Calculated properties

Formula	Space group	Case	Functional	Nearest-neighbor B-N distance (charge state +2) [Å]	Boron displacement from the lattice site in the +2 charge state [Å]	Nearest-neighbor B-N distance (charge state +1) [Å]	Boron displacement from the lattice site in the +1 charge state [Å]	Nearest-neighbor B-N distance (charge state 0) [Å]	Boron displacement from the lattice site in the 0 charge state [Å]
YAl3N4	Cm	B on Y's site, an ordered alloy	DD-RSH-CAM	1.58	0.34	1.48	0.62	1.50	0.57